{"compound": "a-InGaZnO4 (cooling rate 3 K/ps)", "system": "O atom (bonded to 2 In and 1 Zn; 2.85 Å from the defect) at interstitial H (charge -1; as a hydroxyl; nearest metals In at 2.5 Å, In at 2.5 Å, In at 2.7 Å, Zn at 2.8 Å and Zn at 2.8 Å)", "method": "r2SCAN meta-GGA", "remark": "not checked against measurements; a learned potential made the glass; it may ionize in a larger cell; metals trap two of the electrons, and in HSE06 such forms are almost never as stable as charge +1; includes a lasting rearrangement of the glass; without the cell's charged background, about 0.2 eV higher per unit of positive charge; with the core hole its sign may differ", "ΔEB(O 1s, initial state) with respect to the pristine-film O average [eV]": -0.58, "O 1s binding energy shift in the initial-state approximation, relative to the same atom without the defect [eV]": -0.34}